r2SCAN+D3(BJ)-ATM predicts that the (101) AgBiOSe surface (space group P4/nmm) (3.7 Å film) has an electron affinity of 3.25 eV.
LDA gives the (10-10) Cd6S2Se3Te surface (space group P31m) (19.3 Å film) an electron affinity of 4.90 eV.
HSE06 gives the (010) surface of Hf2N2O (space group P21/m) (6.8 Å film) an electron affinity of 1.91 eV.
HSE06 gives the (100) Hg2Zn3S4Se surface (space group I-4m2) (7.9 Å film) an electron affinity of 4.06 eV.
r2SCAN gives the (101) MgIn2Se4 surface (space group I-42m) (5.2 Å film) an electron affinity of 4.69 eV.
PBEsol gives the (11-20) Hg3Zn2Te5 surface (space group R3m) (9.0 Å film) an electron affinity of 4.05 eV.
LDA predicts that the (010) surface of Ba2SrWO6 (space group C2/m) (12.0 Å film) has an electron affinity of 2.44 eV.
HSE06 predicts that the (11-20) Ba2H3I surface (space group P-3m1) (6.7 Å film) has an electron affinity of 0.92 eV.
rev-vdW-DF2 gives a two-dimensional crystal of Hf3SnS8 (space group P2/m) (1 layer) an electron affinity of 5.76 eV.
HSEsol gives the (11-20) surface of RbK5As2 (space group P3m1) (14.4 Å film) an electron affinity of 2.05 eV.
r2SCAN predicts that the (100) SrScIn surface (space group P4/nmm) (9.8 Å film) has an electron affinity of 3.01 eV.
HSE06 predicts that the (0001) hexagonal LaBr3 surface (6.7 Å film) has an electron affinity of 2.91 eV.
PBEsol predicts that the (010) surface of AgHg2InS4 (space group Cm) (10.3 Å film) has an electron affinity of 4.71 eV.
WC gives the (010) CsVCl6 surface (space group C2/m) (17.2 Å film) an electron affinity of 6.10 eV.
LDA predicts that the (010) In2Al2PSb3 surface (space group Cm) (4.4 Å film) has an electron affinity of 3.82 eV.
SOGGA predicts that a two-dimensional crystal of PbZnSeTe (space group P3m1) (3 layers) (remark: doubtful) has an electron affinity of 4.52 eV.
LDA gives the (110) surface of SrAuAs (space group I41md) (7.7 Å film) an electron affinity of 3.78 eV.
HSE12 gives the (100) In3Al2P4As surface (space group Imm2) (8.1 Å film) an electron affinity of 3.77 eV.
HSE06 gives the (001) scheelite-type EuMoO4 surface (8.6 Å film) an electron affinity of 3.79 eV.
PBEsol predicts that the (11-20) surface of hexagonal Gd2O2S (space group P-3m1) (7.6 Å film) has an electron affinity of 2.44 eV.
r2SCAN gives the (010) Li5ReN4 surface (space group Pmmn) (6.7 Å film) an electron affinity of 1.33 eV.
r2SCAN+rVV10 predicts that the (001) CoVO4 surface (space group C2/m) (11.8 Å film) has an electron affinity of 5.62 eV.
LDA gives the (001) surface of Bi3GaO6 (space group P21/c) (8.1 Å film) an electron affinity of 2.94 eV.
Experiment gives ZnSe (F-43m) an electron affinity of 4.09 eV (300 K). WC predicts that the (010) ZnSe surface (space group Pmmn) (18.4 Å film) has an electron affinity of 4.15 eV.